At the r²SCAN level, La2Pd5Zn5 [Pmmm] shows a ⟨q_Bader⟩(La) of 1.55 e, a ⟨q_Bader⟩(Pd) of -0.70 e and a ⟨q_Bader⟩(Zn) of 0.08 e. According to r²SCAN, HfTa(AsO4)3 [R3c] has a ⟨q_Bader⟩(Hf) of 2.85 e, a ⟨q_Bader⟩(Ta) of 3.15 e, a ⟨q_Bader⟩(As) of 2.97 e and a ⟨q_Bader⟩(O) of -1.24 e. At the r²SCAN level, Rb2PbO3 [Pnma] shows a ⟨q_Bader⟩(Rb) of 0.85 e, a ⟨q_Bader⟩(Pb) of 1.91 e and a ⟨q_Bader⟩(O) of -1.20 e. According to r²SCAN, YInSn [Cmcm] has a ⟨q_Bader⟩(Y) of 1.51 e, a ⟨q_Bader⟩(In) of -0.37 e and a ⟨q_Bader⟩(Sn) of -1.13 e. At the r²SCAN level, Li6CdPb [R-3m] shows a ⟨q_Bader⟩(Li) of 0.84 e, a ⟨q_Bader⟩(Cd) of -2.25 e and a ⟨q_Bader⟩(Pb) of -2.82 e. At the r²SCAN level, Sc2WO6 [P42/mnm] shows a ⟨q_Bader⟩(Sc) of 2.15 e, a ⟨q_Bader⟩(W) of 3.20 e and a ⟨q_Bader⟩(O) of -1.25 e. According to r²SCAN, La2ScIn3 [P4/mmm] has a ⟨q_Bader⟩(La) of 1.14 e, a ⟨q_Bader⟩(Sc) of 1.37 e and a ⟨q_Bader⟩(In) of -1.22 e. According to r²SCAN, Pd7P3 [R-3] has a ⟨q_Bader⟩(Pd) of 0.00 e and a ⟨q_Bader⟩(P) of 0.00 e. At the r²SCAN level, Sc4W2Zn3C3 [C2/c] shows a ⟨q_Bader⟩(Sc) of 1.61 e, a ⟨q_Bader⟩(W) of 0.84 e, a ⟨q_Bader⟩(Zn) of -0.81 e and a ⟨q_Bader⟩(C) of -1.89 e. At the r²SCAN level, PdAu14Ga [Amm2] shows a ⟨q_Bader⟩(Pd) of -0.01 e, a ⟨q_Bader⟩(Au) of -0.05 e and a ⟨q_Bader⟩(Ga) of 0.72 e. According to r²SCAN, Nd3SbO7 [Cmcm] has a ⟨q_Bader⟩(Nd) of 2.23 e, a ⟨q_Bader⟩(Sb) of 3.05 e and a ⟨q_Bader⟩(O) of -1.39 e. According to r²SCAN+rVV10, Ba4As2O [Cmce] has a ⟨q_Bader⟩(Ba) of 1.33 e, a ⟨q_Bader⟩(As) of -1.91 e and a ⟨q_Bader⟩(O) of -1.48 e.